DFT results

[LDA+U] trigonal WMnPbO6 in P312, magnetic ordering: 90° spiral: largest spin moment on one atom = 2.665 μB, energy relative to the parallel start = 0.557 meV per Mn atom
[HSE06+D3(BJ)] monoclinic Nb2V2S5Se3 in Pm, FM: largest spin moment on one atom = 1.672 μB